Calculated properties

baddeleyite (zirconium oxide), La_Zr–Ti_Zr center, charge -2, spin 1/2, about C1 symmetry, nucleus: Ti with 7 O at 1.92 to 2.66 Å, part of the defect and with the most spin; r2SCAN on HSE06 geometries; integrated spin magnetization in the atom's Voronoi volume 0.861 electrons
β-gallia in C2/m, Be_Ga–V_Ga center, charge -1, spin 1/2, on the Ga site with 4 O at a mean 1.84 Å and the Ga site with 6 O at a mean 2.00 Å, about C1 symmetry, nucleus: Ga with 5 O at 1.87 to 1.99 Å, part of the defect, 3.3 Å from the atom with the most spin; r2SCAN on HSE06 geometries (remark: this charge is never the stable one; the ground state is unsure); integrated spin magnetization in the atom's Voronoi volume -0.002 electrons
rutile stannic oxide in P4_2/mnm, Co_Sn, charge -1, spin 2, about D2h symmetry, nucleus: Co with 6 O at 2.01 to 2.04 Å, part of the defect and with the most spin; PBEsol on HSE06 geometries; integrated spin magnetization in the atom's Voronoi volume 2.953 electrons
InGaZnO4 in P2/m, Hf on In's site next to Zn on Ga's site, Ga and Zn ordered in rows, charge +1, spin 1/2, on the In site with 6 O at a mean 2.19 Å, about Cs symmetry, nucleus: Hf with 7 O at 2.08 to 2.33 Å, part of the defect, 6.18 Å from the atom with the most spin; DFT-HSE06; integrated spin magnetization in the atom's Voronoi volume 0.000 electrons
3C-SiC in F-43m, Ni on Si's site, 3C polytype, charge 0, spin 1, about Cs symmetry, nucleus: Si with 4 C at 1.88 to 1.90 Å, 3.1 Å from the atom with the most spin, mean of 2 alike; DFT-HSE06; integrated spin magnetization in the atom's Voronoi volume 0.007 electrons; s contribution to the site's PAW-sphere spin magnetisation 0.002 electrons; p contribution to the site's PAW-sphere spin magnetisation 0.004 electrons; d-orbital spin population in the atom's PAW sphere -0.001 electrons
hafnium orthosilicate in I4_1/amd, Ge_Hf, charge +1, spin 1/2, about C1 symmetry, nucleus: Si with 4 O at 1.57 to 1.67 Å, 1.67 Å from the atom with the most spin; DFT-HSE06; integrated spin magnetization in the atom's Voronoi volume -0.013 electrons; s contribution to the site's PAW-sphere spin magnetisation -0.003 electrons; p contribution to the site's PAW-sphere spin magnetisation -0.009 electrons; d-orbital spin population in the atom's PAW sphere -0.004 electrons
monoclinic hafnium dioxide, F_O–Sr_Hf center, charge 0, spin 1/2, on the O site with 3 Hf at a mean 2.08 Å, about C1 symmetry, nucleus: Hf with 7 O at 1.97 to 2.32 Å, 2.1 Å from the atom with the most spin; PBEsol on HSE06 geometries (remark: this charge is never the stable one); integrated spin magnetization in the atom's Voronoi volume -0.009 electrons
diamond cubic elemental silicon, Ag_Si, charge +1, spin 1, about Cs symmetry, nucleus: Si with 4 Si at 2.35 to 2.38 Å, 6.75 Å from the atom with the most spin, mean of 2 alike; PBEsol on HSE06 geometries (remark: the ground state is unsure); integrated spin magnetization in the atom's Voronoi volume 0.020 electrons
wurtzite aluminium nitride in P6_3mc, Y_Al, charge +1, spin 1/2, about Cs symmetry, nucleus: Y with 5 N at 2.14 to 2.84 Å, part of the defect, 2.21 Å from the atom with the most spin; PBEsol on HSE06 geometries; integrated spin magnetization in the atom's Voronoi volume 0.046 electrons
alpha-quartz silicon dioxide, Mg_Si–S_O center, charge -1, spin 1/2, about C1 symmetry, nucleus: S with 1 Si at 2.08 Å and 1 Mg at 2.53 Å, part of the defect and with the most spin; r2SCAN on HSE06 geometries; integrated spin magnetization in the atom's Voronoi volume 0.741 electrons
cubic yttrium(III) oxide in Ia-3, F_O–F_O center, charge +1, spin 1/2, about C1 symmetry, nucleus: Y with 6 O at 2.28 to 2.33 Å, 3.89 Å from the atom with the most spin; r2SCAN on HSE06 geometries (remark: this charge is never the stable one); integrated spin magnetization in the atom's Voronoi volume 0.091 electrons
zinc-blende Si0.5Ge0.5, Sn_Ge–V_Si center, an ordered alloy, charge 0, spin 1, about C3v symmetry, nucleus: Si with 4 Ge at 2.39 to 2.41 Å, 2.4 Å from the atom with the most spin, mean of 6 alike; DD-PBE0 on HSE06 geometries (remark: the ground state is unsure; probably depends on the cell's size); integrated spin magnetization in the atom's Voronoi volume 0.039 electrons
beta-trisilicon tetranitride, Ir_Si, charge -1, spin 1, about Cs symmetry, nucleus: Si with 4 N at 1.66 to 1.76 Å, 2.98 Å from the atom with the most spin, mean of 2 alike; PBEsol on HSE06 geometries (remark: the ground state is unsure); integrated spin magnetization in the atom's Voronoi volume 0.028 electrons
alpha-germanium, Ga_Ge–S_Ge center, at the measured lattice, charge 0, spin 1/2, about C3v symmetry, nucleus: Ge with 4 Ge at 2.45 to 2.46 Å, 2.45 Å from the atom with the most spin, mean of 6 alike; PBEsol on HSE06 geometries (remark: the cell is far too small for this state; sensitive to the k-mesh); integrated spin magnetization in the atom's Voronoi volume 0.012 electrons
ordered Hf0.5Zr0.5O2 in Pc, La_Hf–Y_Zr center, polar orthorhombic phase, Hf and Zr in alternate (001) planes, charge -1, spin 1/2, about C1 symmetry, nucleus: Hf with 7 O at 2.07 to 2.20 Å, 2.13 Å from the atom with the most spin; DFT-HSE06 (remark: this charge is never the stable one; the defect's images may have set the spin's place); integrated spin magnetization in the atom's Voronoi volume -0.007 electrons; p contribution to the site's PAW-sphere spin magnetisation -0.001 electrons; d-orbital spin population in the atom's PAW sphere -0.007 electrons
c-boron nitride, O_N–Si_B center, charge +1, spin 1/2, about Cs symmetry, nucleus: Si with 1 O at 1.66 Å and 3 N at 1.69 to 1.75 Å, part of the defect, 2.54 Å from the atom with the most spin; r2SCAN on HSE06 geometries (remark: this charge is never the stable one); integrated spin magnetization in the atom's Voronoi volume 0.162 electrons
wurtzite gallium(III) nitride, Mn_Ga–Si_Ga center, charge +1, spin 2, about Cs symmetry, nucleus: Mn with 4 N at 1.94 to 2.09 Å, part of the defect and with the most spin; DFT-HSE06; integrated spin magnetization in the atom's Voronoi volume 3.842 electrons; s contribution to the site's PAW-sphere spin magnetisation 0.027 electrons; p contribution to the site's PAW-sphere spin magnetisation 0.051 electrons; d-orbital spin population in the atom's PAW sphere 3.671 electrons
zinc-blende GaAs in F-43m, Ta on Ga's site, charge 0, spin 1, about Td symmetry, nucleus: Ga with 4 As at 2.45 Å, 8.03 Å from the atom with the most spin, mean of 12 alike; r2SCAN on HSE06 geometries; integrated spin magnetization in the atom's Voronoi volume 0.002 electrons
hexagonal lanthanum(III) oxide, Cr_La, charge -1, spin 2, about C1 symmetry, nucleus: La with 7 O at 2.34 to 2.77 Å, 4.03 Å from the atom with the most spin; PBEsol on HSE06 geometries; integrated spin magnetization in the atom's Voronoi volume 0.009 electrons
magnesia in Fm-3m, Al_Mg–B_Mg center, charge +1, spin 1/2, about Cs symmetry, nucleus: Al with 6 O at 1.91 to 2.07 Å, part of the defect, 3.5 Å from the atom with the most spin; DD-PBE0 on HSE06 geometries; integrated spin magnetization in the atom's Voronoi volume -0.001 electrons
wurtzite ZnO in P63mc, Re on Zn's site, charge +2, spin 3/2, about Cs symmetry, nucleus: Re with 5 O at 1.92 to 2.09 Å, part of the defect and with the most spin; r2SCAN on HSE06 geometries; integrated spin magnetization in the atom's Voronoi volume 2.139 electrons
diamond (carbon), N_C–S_C center, charge 0, spin 1/2, about Cs symmetry, nucleus: C with 4 C at 1.53 to 1.58 Å, 2.95 Å from the atom with the most spin, mean of 2 alike; r2SCAN on HSE06 geometries (remark: this charge is never the stable one); integrated spin magnetization in the atom's Voronoi volume 0.012 electrons
anatase TiO2 in I41/amd, N on O's site next to N on O's site, charge +1, spin 1/2, about Cs symmetry, nucleus: Ti with 5 O at 1.93 to 2.01 Å and 1 N at 2.05 Å, 2.05 Å from the atom with the most spin; DD-PBE0 on HSE06 geometries (remark: this charge is never the stable one); integrated spin magnetization in the atom's Voronoi volume 0.150 electrons